Task: estimate the r2SCAN+rVV10 result for a surface O atom (bonded to 2 Hf, and to Si of the adsorbate; accepting an H bond from O; 0.1 Å below the adsorbate-free surface's top heavy atom) beside reacted SiMe3Cl (split into C3H9Si (on O) and Cl (on Hf)) on hydroxylated monoclinic HfO2(001), with 7.6 bridging OH per nm² (coverage 0.95 per nm²) (remark: other products may be lower).
Answer: shortest O–Hf bond length 2.10 Å, longest O-Hf bond distance 2.23 Å, substrate–adsorbate bond distance d(O–Si) 1.71 Å and H-to-acceptor distance in the hydrogen bond received from oxygen 2.27 Å